First-principles data

At the r2SCAN meta-GGA level, As substituting for Se in trigonal PbSnSSe [P3m1] (site fraction 1/9) shows a density of states within about 0.4 eV of the Fermi energy of 0.112 states/eV per atom.